Formula & Space group & Functional & Calculated E$_{gap}$ [eV] \\
\hline
MnRu2Sn & P4/mmm & SCAN+rVV10 & 0.00 \\